| compound | space group | case | method | remark | surface energy per unit area [J/m²] |
|---|---|---|---|---|---|
| ZrGa2Al | I4/mmm, no. 139 | (112)-oriented surface | DFT (r2SCAN) | - | 1.38 |
| YCu2HgP2 | P-3m1 | (0001) surface | DFT (r2SCAN) | - | 0.16 |
| LiRu2Al3 | Cmmm, no. 65 | (110)-oriented surface | r²SCAN+rVV10 | - | 1.72 |
| CoAl3O6 | Pc, no. 7 | (001)-oriented surface, spin-paired calculation | DFT (r2SCAN) | may be polar | 2.00 |